* CsCl-type cobalt monosilicide in Pm$\bar{3}$m, #221, molybdenum substituting for cobalt, substitution level 1/16: PBEsol energy of substitution 0.58 eV
* Hf$_{4}$N$_{3}$Si in P6$_{3}$/mmc, #194, neutral silicon on the nitrogen site (site 1 of 2), 64-atom supercell: HSE06 electronic DOS in a window of about ±0.4 eV centered on the Fermi energy 0.272 states/eV per atom
* ordered In$_{0.5}$Ga$_{0.5}$Sb in P3m1, #156: r²SCAN C$_{44}$ 21.46 GPa, polycrystalline Poisson's ratio ν (Hill average) 0.261, v$_{L}$ (polycrystal) 3.814 km/s, transverse sound velocity v$_{t}$ of the polycrystalline aggregate 2.168 km/s, θ$_{D}$^el 225.9 K
* zinc-blende gallium antimonide, neutral argon at an interstitial site, Sb-rich environment, 32 atoms per supercell: MACE-MPA-0 (machine-learned potential) formation energy E$_{f}$ 1.06 eV
* HfIrGe in P63mc, neutral Hf-on-Ge antisite, 36-atom cell: HISS electronic DOS in a window of about ±0.4 eV centered on the Fermi energy 0.366 states/eV per atom
* Fe-Sn compound Fe$_{8}$Sn in I4/mmm, #139, (0 0 1) facet, film thickness 5.3 Å: HSE06 computed energy gap 0.00 eV
* RuRh4Al5 in P4/mmm, (110) surface, 6.3 Å film: r2SCAN+SOC electronic DOS in a window of about ±0.2 eV centered on the Fermi energy 0.473 states/eV per atom
* Ti$_{3}$AgS$_{6}$ (titanium silver sulfide) in R$\bar{3}$, #148, (11$\bar{2}$0) facet, film thickness 11.7 Å: r2SCAN+D3(BJ)-ATM work function Φ 5.46 eV
* Sr-Au-Ag-Sn compound Sr$_{2}$Au$_{4}$AgSn$_{3}$ in P$\bar{4}$m2, #115, neutral gold vacancy (site 2 of 3), 30-atom supercell: r2SCAN+SOC electronic DOS in a window of about ±0.4 eV centered on the Fermi energy 0.387 states/eV per atom
* SnS2 in I41/amd, Ca substituting for Sn, 1 in 8: PBEsol energy of substitution -0.40 eV
* manganese dioxide in Pnnm, #58, neutral oxygen self-interstitial, O-rich environment, 24 atoms per supercell: r²SCAN (remark: doubtful: it includes the strain energy of another functional's geometry) formation energy E$_{f}$ 3.72 eV
* Ti2CrN3 in C2/m: AM05 electronic DOS in a window of about ±0.4 eV centered on the Fermi energy 0.466 states/eV per atom, spin polarization near E$_{F}$ -8.92 %, max. atomic spin moment m$_{s}$ 1.930 μB